Computed values

| Formula | Space group | System | lab value | Functional | Result |
|---|---|---|---|---|---|
| Se2 Ta1 | #164 | spin-paired calculation | - | r²SCAN+rVV10 | energy of formation -0.92 eV per atom |
| NiFe2O4 | I212121 | - | NiFe2O4 (Fd-3m): density = 5.38 g/cm³ (theoretical (fully dense) density) | r²SCAN+U | density 5.30 g/cm³ |
| K1 O2 Ti1 | #166 | - | - | r2SCAN meta-GGA | bulk modulus 113 GPa |
| Bi1 Fr3 K1 Pt2 Sb3 | #31 | - | - | r²SCAN+rVV10 | shear modulus 9 GPa; Young's modulus 23 GPa |
| Co1 Cu1 Ni1 | #164 | double counting: fixed, bands: pbesol, kelvin: 600 | - | PBEsol+DMFT at 600 K with a fixed double counting, paramagnetic | paramagnet's gap by DMFT 0.0 eV; mass enhancement by DMFT 1.99; electronic heat capacity coefficient γ by DMFT, per formula unit 26.3 mJ/(mol K²); paramagnet's largest lasting local moment along one axis by DMFT 0.76 μB; largest instantaneous local moment along one axis by DMFT 1.61 μB |
| D03-ordered Fe3Al(110) slab | - | - | - | r2SCAN meta-GGA | surface energy 2.10 J/m² |
| MnPdPt | P4/mmm | - | - | r2SCAN meta-GGA | net moment 0.00 μB per atom |
| Cu1 Fe1 Pd2 | #123 | - | - | r2SCAN meta-GGA | largest atomic moment 3.49 μB; magnetisation 0.00 T; size of the spin polarisation at Fermi level 0.00 %; lead of parallel spins over the best other order -63 meV per magnetic atom |